At the DFT (r2SCAN) level, Bi2Pd3O8 in C2/m shows an energy above hull of 110 meV/atom, a cohesive energy of 3.79 eV/atom, a density of 8.01 g/cm³ and a formation energy with spin-orbit coupling of -0.676 eV/atom.
According to DFT (r2SCAN), α′-Ca(BH$_4$)$_2$ has a gap slope with pressure of -215 meV/GPa, a calculated gap slope with log volume of 2.67 eV, a calculated least direct gap slope with log volume of 2.67 eV and a hydrostatic bulk modulus of 12.4 GPa.
At the DFT (r2SCAN) level, hexagonal Mn$_6$GaGe in P$\bar{6}$m2, No. 187 shows a mean Bader charge (Mn) of 0.23 e, a mean Bader charge (Ga) of -0.53 e and a mean Bader charge (Ge) of -0.85 e.
At the DFT (r2SCAN) level, orthorhombic Sr$_5$Al$_2$F$_{16}$ in Ccce, No. 68 shows an electron mass (along a) of 0.56 m_e, an electron mass (along c) of 0.58 m_e and an electron mass (along b) of 0.62 m_e.
According to DFT (r2SCAN), monoclinic Rh$_2$AuAl$_8$ in C2/m, No. 12 has a calculated band gap of 0.00 eV.
According to r2SCAN+U, rhombohedral Sr$_3$Fe$_2$O$_6$ in R$\bar{3}$c, No. 167 has a mean Bader charge (Sr) of 1.58 e, a mean Bader charge (Fe) of 1.81 e and a mean Bader charge (O) of -1.39 e.
At the DFT (r2SCAN) level, YPt8Ag3 in R3m shows a mean Bader charge (Y) of 1.93 e, a mean Bader charge (Pt) of -0.37 e and a mean Bader charge (Ag) of 0.34 e.
According to DFT (r2SCAN), tetragonal K$_2$RaF$_4$ in I4$_1$/amd, No. 141 has an energy above hull of 45 meV/atom, a cohesive energy of 4.33 eV/atom, a density of 4.46 g/cm³ and a formation energy with spin-orbit coupling of -3.372 eV/atom.
At the r2SCAN with spin–orbit coupling level, C17H8Fe2O5 in P-1 shows a valence spin splitting of 0.00 meV, a valence spin splitting coefficient α of 0.00 eV Å, a conduction spin splitting of 0.00 meV and a conduction spin splitting coefficient α of 0.00 eV Å.
At the DFT (r2SCAN) level, tetragonal CrCo$_4$Ni in P4/mmm, No. 123 (remark: metallic, and in good metals electrons carry most of the heat) shows a bulk over shear modulus of 2.17, a longitudinal sound speed of 6.27 km/s, a transverse sound speed of 3.35 km/s, a mean sound speed of 3.74 km/s, a Debye temperature of 504 K and a minimum lattice thermal conductivity of 1.5 W/(m K).
According to DFT (r2SCAN), orthorhombic LaCoC$_2$ in Amm2, No. 38 has a shear modulus of 79.7 GPa, a Young's modulus of 204 GPa, a Poisson ratio of 0.28, a density of 6.77 g/cm³, a hydrostatic bulk modulus of 153 GPa and a universal anisotropy index of 0.40.
According to DFT (r2SCAN), V2WIr5 in Pbam has a nearest neighbours (V–Ir) of 2.67 Å and a nearest neighbours (W–Ir) of 2.70 Å.
According to DFT (r2SCAN), hexagonal BaSr$_4$Al$_5$Sn in P$\bar{6}$m2, No. 187 has a unscreened plasma energy of free electrons of 2.52 eV, a least unscreened plasma energy over polarisations of 2.42 eV, a lowest plasmon of 11.05 eV, a sunlight absorbed by an opaque piece of 48 %, a daylight through a 10 nm film of 23 % and a width of hyperbolic range of 0.00 eV.
At the DFT (r2SCAN) level, Rh2O3 in Pbcn shows a mean electron effective mass of 1.40 m_e.
According to r2SCAN shifted to the HSE06 gap, CaSnN2 in Pna21 has a refractive index at 589 nm (along a) of 2.44, a refractive index at 589 nm (along b) of 2.39 and a refractive index at 589 nm (along c) of 2.42.
According to DFT (r2SCAN), hexagonal SiO$_2$ in P6$_5$22, No. 179 has a calculated band gap of 6.37 eV. In experiments on SiO2 (phase not stated), the band gap is 9.0 eV (indirect).